We ran HSE06 on r2SCAN geometries on an O atom (neighbours Ga at 1.84 Å (which has 3 O), Zn at 1.87 Å (4 O), Zn at 1.92 Å (4 O); 2.97 Å from the defect) at an O vacancy holding one H (charge -1; as H on metal; the missing O was bonded to 1 Ga and 3 Zn; nearest metals Ga at 1.7 Å, Zn at 1.8 Å, Zn at 2.1 Å, Ga at 3.7 Å and In at 3.7 Å) in InGaZnO4 (amorphous, low density, 4.75 g/cm³) (remark: such values missed their lab check; a learned potential made the glass; it may ionize in a larger cell; metals trap two of the electrons, and in HSE06 such forms are almost never as stable as charge +1) and found that its C_Q (e²qQ/h) of ¹⁷O is 5.20 MHz and its electric field gradient asymmetry parameter is 0.39.